{"formula": "O vacancy complexed with NH near the o-HfO₂(100)/a-SiO₂ heterointerface", "case": "0.3 Å into the orthorhombic HfO2 from interface 1", "xc": "TASK", "remark": "one site in one model; a metastable level in HSE06; the passivant doesn't stay bonded at the defect; a nearby site is lower; a lower state of another sort isn't counted; includes a wider rearrangement of the stack; its depth differs with its charge; the same calculation in HSE06 missed its lab check", "E(+3/+2) − E_v, orthorhombic HfO₂ [eV]": 1.78}
{"formula": "O vacancy in the interfacial region of orthorhombic HfO₂(100) on amorphous Al₂O₃", "case": "1.3 Å into the amorphous Al2O3 from interface 1, at a site bonded to 3 Al", "xc": "TASK", "remark": "one site in one model; includes a wider rearrangement of the stack; not converged with the cell's size; a lower structure may be missing; the same calculation in HSE06 missed its lab check", "E(+2/0) − E_v, orthorhombic HfO₂ [eV]": 3.55}